First-principles data

formula; case; theory; remark; result
the reaction Ti(N(CH3)2)2Cl2* + H* → Ti(N(CH3)2)Cl2* + HN(CH3)2* on Al-terminated γ-TiAl(110); -; harmonic transition-state theory on r2SCAN+rVV10//rev-vdW-DF2; "the same calculation in rev-vdW-DF2 missed its lab check on barriers; the slab's lower magnetic state isn't used"; "log10 of the forward rate constant in s⁻¹ at 200 °C, per site at unit coverages -2.6; log10 of the forward rate constant in s⁻¹ at 300 °C, per site at unit coverages 0.6; log10 of the forward rate constant in s⁻¹ at 400 °C, per site at unit coverages 2.7; log10 of the reverse rate coefficient in s⁻¹ per surface site at 300 °C, for unit coverages of the reacting species 3.0"
wurtzite AlN containing 8.33 at.% yttrium relative to total cations; (0001) film, equibiaxial strain +1%, one SQS realization (Al44Y4N48), single polarization domain; r2SCAN+rVV10; this method missed its lab check; effective d33 of a film clamped by its substrate, along the film normal 6.21 pm/V